At the DFT-HSE06 level, Sn2Ge3 (R-3m, rhombohedral) (remark: doubtful) shows a theoretical energy gap of 0.2 eV.